At the MACE-MPA-0 (machine-learned potential) level, Zr2NbAu [P4/mmm] shows a single-crystal elastic constant C44 of 38.81 GPa, a VRH Poisson's ratio of 0.362, a longitudinal wave velocity of the polycrystalline aggregate of 4.048 km s⁻¹, a transverse elastic wave velocity in the polycrystal of 1.882 km s⁻¹ and a Debye temperature derived from elastic moduli of 231.4 K. At the MACE-MPA-0 (machine-learned potential) level, the lanthanum cobalt gallium germanide La3CoGa3Ge2 [P-62m] shows a single-crystal elastic constant C44 of 57.88 GPa, a VRH Poisson's ratio of 0.292, a longitudinal wave velocity of the polycrystalline aggregate of 3.854 km s⁻¹, a transverse elastic wave velocity in the polycrystal of 2.090 km s⁻¹ and a Debye temperature derived from elastic moduli of 247.8 K. According to MACE-MPA-0 (machine-learned potential), Ti3Ir2NiGa3 [P-62m] has a single-crystal elastic constant C44 of 76.40 GPa, a VRH Poisson's ratio of 0.307, a longitudinal wave velocity of the polycrystalline aggregate of 4.831 km s⁻¹, a transverse elastic wave velocity in the polycrystal of 2.549 km s⁻¹ and a Debye temperature derived from elastic moduli of 345.9 K. At the PET-MAD-S 1.6 (machine-learned potential) level, Hf2MoSi2 [P4/mbm] shows a single-crystal elastic constant C44 of 127.4 GPa, a VRH Poisson's ratio of 0.199, a longitudinal wave velocity of the polycrystalline aggregate of 5.620 km s⁻¹, a transverse elastic wave velocity in the polycrystal of 3.446 km s⁻¹ and a Debye temperature derived from elastic moduli of 444.8 K. At the EAM (force field) level, intermetallic Co5Pd2Ni [R3m] shows a single-crystal elastic constant C44 of 52.09 GPa and a VRH Poisson's ratio of 0.346. At the PET-OMAD-S (machine-learned potential) level, Y2SiS [I41/amd] shows a single-crystal elastic constant C44 of 32.43 GPa, a VRH Poisson's ratio of 0.233, a longitudinal wave velocity of the polycrystalline aggregate of 5.682 km s⁻¹, a transverse elastic wave velocity in the polycrystal of 3.353 km s⁻¹ and a Debye temperature derived from elastic moduli of 393.0 K. According to r²SCAN, K2Pb2Ge2O7 [P-3] has a single-crystal elastic constant C44 of 18.70 GPa, a VRH Poisson's ratio of 0.268, a longitudinal wave velocity of the polycrystalline aggregate of 3.810 km s⁻¹, a transverse elastic wave velocity in the polycrystal of 2.144 km s⁻¹ and a Debye temperature derived from elastic moduli of 272.6 K. At the PET-OMat-S (machine-learned potential) level, Ga2Al2B3As7 [I-4m2] shows a single-crystal elastic constant C44 of 63.46 GPa, a VRH Poisson's ratio of 0.242 and an empirically estimated Vickers hardness of 7.915 GPa.